First-principles data

the gas-phase reaction Hf(CH3)2Cp2 + Si(NH2)4 → Hf(NHSi(NH2)3)(CH3)Cp2 + CH4 (second reactant: a molecular model of an amino group; surface modeled: silicon nitride) was studied in ωB97X-D3(BJ), where its newly formed Hf–N bond distance in product 1 equals 2.07 Å, its Mayer bond order (MBO) of the newly formed Hf–N bond in the first product equals 1.04, its q_Hirshfeld(Hf) in product 1 equals 0.56 e, its d(H–C) of the new bond in the second product equals 1.10 Å and its MBO(H–C) for the new bond in the second product equals 1.00.
Within ωB97X-D3(BJ), gaseous Hf(NCO)2⁻ (doublet, anion of: bis(isocyanato)hafnium) is found to have a centre-to-ligand Hf–N distance of 2.132 Å and a N-Hf-N bond angle of 180 deg.